Simulation summary

LaHfNbO6 (lanthanum hafnium niobium oxide) (space group No. 149)
functional: mTASK
remark: doubtful: the run may have ended in a false, metastable or unconverged electronic or spin state
conduction-band effective mass: 1.83 m_0

RbSnTe2 (rubidium tin telluride) (space group No. 140)
functional: r2SCAN
density ρ: 5.063 g/cm3
mean nearest-neighbour distance: 3.153 Å
a: 8.940 Å
lattice parameter c: 7.541 Å
average of the 10 shortest interatomic distances from the Rb site: 3.784 Å

TiW3C2N2 (space group P3m1), on the lattice of CrW3C2N2
functional: HSE06
calculated electronic band gap: 0.00 eV

NiCu2Al3 (space group P4/mmm), on the lattice of AuCu2Al3
functional: OFR2
calculated electronic band gap: 0.00 eV

intermetallic La3Au2 (space group No. 167)
functional: AM05
remark: doubtful: it includes the strain energy of another functional's geometry
ΔHf: -0.49 eV atom⁻¹

intermetallic CrPtAl (space group No. 194)
functional: LAK
remark: not the ground state
mean atomic volume: 15.2 Å³/atom

intermetallic HfTi5Sn4 (space group No. 83), +1.5% biaxial strain in the (001) plane
functional: PBEsol
calculated electronic band gap: 0.00 eV

In2ZnSiO4 (space group C2/m), +1.5% biaxial strain in the (001) plane
functional: r2SCAN
a: 13.14 Å
cell parameter along the b axis: 2.919 Å
lattice parameter c: 5.186 Å
density ρ: 6.506 g/cm3
mean nearest-neighbour distance: 1.956 Å
shortest center-to-vertex distance in the In coordination polyhedron: 2.252 Å

intermetallic Y2TiPd6 (space group No. 191)
functional: PBEsol
density ρ: 9.080 g/cm3
mean nearest-neighbour distance: 2.702 Å
a: 7.806 Å
lattice parameter c: 2.995 Å
average of the 11 shortest interatomic distances from the Pd site: 2.892 Å

α-krypton difluoride, at 1 GPa
functional: vdW-DF2
conduction-band effective mass: 0.96 m_0

TlYbS2 (thallium ytterbium sulfide) (space group No. 194), on the lattice of CsYbS2
functional: r2SCAN
elastic modulus C33: 62.23 GPa
elastic modulus C44: 9.12 GPa
isotropic Poisson ratio (VRH): 0.252
isotropic aggregate VP: 2.893 km/s
transverse sound velocity vt of the polycrystalline aggregate: 1.667 km/s
θD from the mean sound velocity: 181.7 K

Mn2AuSnS4 (manganese gold tin sulfide) (space group No. 121)
functional: v2-sregTM
magnetic moment per atom: 0.00 Bohr magnetons per atom

intermetallic ZrInAl2 (space group No. 123)
functional: vdW-DF2
mean atomic volume: 20.3 Å³/atom

La2Mo2C3 (lanthanum molybdenum carbide) (space group No. 12)
functional: PET-OMat-S (machine-learned potential)
ΔHf: -0.26 eV atom⁻¹

intermetallic TaVMo (space group No. 74), +3.6% shear strain between [010] and [001]
functional: r2SCAN
DOS near EF (about ±0.2 eV): 0.447 states/eV per atom
strain energy: 5.261 meV atom⁻¹
tangential stress: 2.953 GPa

Ag2Ga2S3Se (space group R3m)
functional: r²SCAN+D3(BJ)
density ρ: 4.695 g/cm3
mean nearest-neighbour distance: 2.375 Å
a: 3.850 Å
lattice parameter c: 43.84 Å
average of the 4 shortest interatomic distances from the Ag site: 2.451 Å

ZrMo2Se8 (zirconium molybdenum selenide) (space group No. 164)
functional: PET-OMAD-S+D3(BJ) (machine-learned potential)
remark: doubtful: it relaxed to a cell whose proportions differ from the given one's by over 8%; without LO-TO splitting
highest phonon wavenumber at q = 0 (without LO–TO splitting): 366 cm^-1

diboron trisulfide (space group No. 152)
functional: PBEsol
min. optical phonon freq. at Γ (imag. as negative): 60.24 cm^-1
⟨ε∞⟩: 6.662
orientationally averaged refractive index in the long-wavelength limit: 2.581
ne − no: -0.100

BaLaZnNbO6 (space group P1)
functional: r2SCAN
mean atomic volume: 13.3 Å³/atom

In2AlGaSe6 (indium aluminum gallium selenide) (space group No. 160)
functional: r²SCAN+D4
conduction-band effective mass: 0.16 m_0

Zr2MgN (zirconium magnesium nitride) (space group No. 63)
functional: PBEsol
bulk modulus K: 107 GPa

Ba2CuO3 (space group Immm), +2.4% biaxial strain in the (001) plane
functional: PBEsol
reflectance at 589 nm: 15.48 %
index of refraction n for 589 nm light: 2.198
extinction coefficient κ (λ = 589 nm): 0.418
index of refraction n for 193 nm light: 2.195
extinction coefficient κ (λ = 193 nm): 0.763

intermetallic Ag5PdAl9 (space group No. 146), +3.6% biaxial strain in the (10-10) plane
functional: PBEsol
DOS near EF (about ±0.4 eV): 0.311 states/eV per atom
strain energy: 19.70 meV atom⁻¹
mean in-plane stress σ∥ (positive = tensile): 4.617 GPa

HfRh2P2 (space group P-3m1)
functional: rMS-RPBEl
mean atomic volume: 15.5 Å³/atom